Computed values

Formula	Case	Method	Remark	log10 of the net rate per site in s⁻¹ at 150 °C, ignoring competing reactions	log10 of the net rate per site in s⁻¹ at 250 °C, ignoring competing reactions	log10 of the net rate per site in s⁻¹ at 350 °C, ignoring competing reactions
methylated amorphous SiO2 (a model of SiOCH), with 2.8 Si-CH3 and 1.4 OH per nm²	reaction C-H* + RuO4 → C-(RuO4·H)* at a full inhibitor layer of HCOOH (bound by HCOOH + OH* → CHO2* + H2O; 1.4 per nm²), less one molecule per cell,, 1.45 nm² cell, gas at 10 Pa	transition-state theory on optB88-vdW//r²SCAN+rVV10	not checked against measurements; one patch of a glass that a learned potential made; the product can fall back, so it assumes a further step that takes 1 s; the slab may have a lower form; with estimated vibrations	-7.5	-6.5	-7.3